formula	space group	theory	result
Rb2SrP2O7	C2/c	r²SCAN + SOC	hole-band spin splitting 0.00 meV; k-linear spin-splitting coefficient of the valence band 0.00 eV Å; spin splitting of the conduction band 0.00 meV; conduction band spin splitting parameter α_c 0.00 eV Å
Y3NbPd12	P4/mmm, #123	r²SCAN	shear modulus μ 71.2 GPa; E 185 GPa; Poisson's ratio σ 0.30; mass density 10.2 g/cm^3; bulk modulus 152 GPa; universal elastic anisotropy index 0.17
AcS2	P2_1/c, #14	r²SCAN+rVV10	calculated lowest direct bandgap 1.75 eV; calculated band gap with SOC 1.24 eV
IrGe2	C2/m	r²SCAN	mean Bader charge on iridium atoms -0.89 e; mean Bader charge on germanium atoms 0.44 e
CaAg2F5	Pbcn, #60	r²SCAN	magnetic moment 0.12 μB/atom
Ca5Bi3O	I4/mcm	r²SCAN+rVV10	formation energy -1.55 eV atom⁻¹
Ba2PdCuP2	P-6m2, #187	r²SCAN	formation energy -0.99 eV atom⁻¹
RbBr2Cl	R3m, #160	r²SCAN+rVV10	energy separation between the two highest valence bands 0.00 eV
LiEuAs2O7	P1, #1	HSE	calculated lowest direct bandgap 3.88 eV
NbPd4In	C2/m, #12	r²SCAN	mean Bader charge on niobium atoms 1.29 e; mean Bader charge on palladium atoms -0.50 e; mean Bader charge on indium atoms 0.69 e
Sc2TeSe	R-3m	r²SCAN	Se 4p orbital occupancy per atom 4.7; centre of gravity of the occupied Se 4p states with respect to the Fermi energy -5.48 eV
VWRhPt	Pmmm, #47	r²SCAN	reflectance at 450 nm 59 %; reflectance at 550 nm 65 %; reflectance at 633 nm 63 %; reflectance at 650 nm 63 %
RbFeCrF6	C2	r²SCAN+U	principal EFG component V_zz at the Rb site -5.09 ×10²¹ V/m²; EFG asymmetry parameter η at the Rb site 0.10; Rb NQCC (absolute value) 16.4 MHz; highest ν_NQR(Rb) 8.23 MHz; principal EFG component V_zz at the Fe site 18.8 ×10²¹ V/m²; EFG asymmetry parameter η at the Fe site 0.43
BaCu2(TeO3)2Cl2	P2_1, #4	r²SCAN	N_v at 300 K 3.1e+20 cm⁻³; splitting between the top valence band and the next same-spin band 0.01 eV; absolute energy difference between the majority- and minority-spin VBMs 0.10 eV
NbMoAs4	Cm, #8	r²SCAN	bulk modulus K 140 GPa
Na2BiNpO6	P2_1/c, #14	r²SCAN	convex hull distance ΔE_hull 59 meV atom⁻¹; cohesive energy of the solid 4.73 eV atom⁻¹; mass density 6.93 g/cm^3; formation energy per atom including spin-orbit coupling -2.133 eV atom⁻¹